With DFT (r2SCAN), we obtain for GaCuMn (No. 194) (+2.4% biaxial strain in the (11-20) plane) a volume of 14.0 Å³ per atom.

With PBEsol+D3, we obtain for Hg<sub>2</sub>Cd<sub>3</sub>S<sub>5</sub> (No. 160) (-1% uniaxial strain along [0001]) a volume of 24.4 Å³ per atom.